Computed values

According to r²SCAN with spin-orbit coupling, by independent particles and with the shift to HSE06's gap, where absorption reaches 1 per μm, Cs3Sb2Br9 (space group P-3m1) (gap: HSE06, wavelength: 589, thickness: 500) (remark: by direct transitions alone, 0.09 eV above the indirect gap) has a photon energy at α = 1 × 10⁴ cm⁻¹ including spin-orbit coupling (SOC) of 2.40 eV.